Calculated properties

1. [Cr(HO2)2(OH)(H2O)3](aq), octahedral, quartet, ligand bound by 2 O, protonated at O ×2; ligand, in any protonation state: peroxide: B3LYP-D4/C-PCM with no outer waters largest harmonic vibrational wave number ν̃ 3817 cm^-1